When CuMgF6 [P312] is calculated with DFT-r2SCAN, the magnetization M is 0.12 μB/atom.